First-principles data

| formula | system | theory | remark | shortest bond from adsorbate Cl to surface Al [Å] | shortest bond from adsorbate Hf to surface O [Å] | shortest hydrogen bond (O-H···Cl, from the surface's H to the acceptor) [Å] | largest change in Hf-Cl bond length on adsorption [Å] |
|---|---|---|---|---|---|---|---|
| HfCl4 on an a-Al2O3 surface with an OH density of 7.2 nm⁻² | undissociated, 0.90 molecules/nm² | r2SCAN+rVV10 | one small patch, and a learned potential made the glass; the surface is metastable, as it has a lower form; a bond of the surface opens | 2.37 | 2.19 | 2.20 | 0.293 |